ωB97X-D3(BJ) run on gaseous C6H5Cl⁻, doublet, much stretched, anion of: chlorobenzene (remark: the ion is at best metastable) finished: minimum C-Cl distance = 2.634 Å, shortest C-C distance = 1.381 Å, minimum C-H distance = 1.087 Å
ωB97X-D3(BJ) run on gaseous CCl2I2⁺, doublet, rearranged, cation of: dichlorodiiodomethane finished: minimum C-Cl distance = 1.716 Å, minimum C-I distance = 2.149 Å